DFT results

## regular As-As bond with added H and F near the interface of Al2O3 on As-terminated In0.5Ga0.5As(001), interface 1 (Al2O3 on the upper As-terminated In0.5Ga0.5As(001) face), 1.2 Å into the In0.5Ga0.5As
r²SCAN results
remark: one site in one model; one charge is only metastable; includes a wider rearrangement of the stack; the same calculation in HSE06 missed its lab check
E_t − E_v (+1/0), In0.5Ga0.5As: -1.53 eV
E_t − E_v (0/-2), In0.5Ga0.5As: 0.97 eV